## ThGe2 (thorium digermanide) (space group Cmcm)
r2SCAN results
net moment: 0.00 μB per atom

## ZnCu2Pd3 (space group P-3m1)
r2SCAN results
resistivity at 300 K of a square wire 8 nm wide in r2SCAN: 9.8 μΩ cm